Formula & Space group & System & Theory & Remark & Energy of substitution [eV] \\
\hline
FeCoAs & P-62m, #189 & Ni substituting for Fe (NiFe), 1 in 9 & r²SCAN & - & -0.24 \\
Ca2MgCu2 & P-3m1, #164 & Pb substituting for Mg (PbMg), 1 in 6 & AM05 & doubtful: it includes the strain energy of another functional's geometry & 0.01 \\
TiSnTe4 & I-4, #82 & Se substituting for Te (SeTe), 1 in 32 & PBEsol & - & -0.51 \\
Cu2GeS3 & Imm2, #44 & Se substituting for S (SeS) (next to 3 Cu and 1 Ge), 1 in 15 & r²SCAN & - & 0.37 \\
AgCu2Al4 & R-3m & Hg substituting for Al (next to 12 Al), 1 in 16 & AM05 & doubtful: it includes the strain energy of another functional's geometry & 0.55 \\
TaV2SnS8 & P2/m, #10 & Ga substituting for vanadium (Ga(V)) (site 2 of 2), 1 in 4 & r2SCAN+D3(BJ) & - & 1.70 \\
2H-TaS2 & - & As substituting for Ta (AsTa), 1 in 8 & vdW-DF3-opt1 & doubtful: it includes the strain energy of another functional's geometry & 4.39 \\
L10 AuCu & - & Co substituting for Cu (CoCu), 1 in 16 & r²SCAN & doubtful & 0.79 \\
Pt3Bi2Se2 & I2_13, #199 & Te substituting for Se (TeSe), 1 in 8 & r²SCAN & - & 0.24 \\
HfFe5 & F-43m, #216 & Ni substituting for Fe (NiFe) (16-fold site), 1 in 20 & PET-OMat-S (machine-learned potential) & - & -0.12 \\
Ti5Se4 & I4/m, #87 & Cl substituting for Se (ClSe), 1 in 12 & MACE-MPA-0 (machine-learned potential) & - & 0.93 \\
ordered Hf0.5Zr1.5AlC & P3m1, #156 & Ge substituting for C (GeC) (next to 6 Zr), 1 in 8 & SevenNet-l3i5 (machine-learned potential) & - & 2.16 \\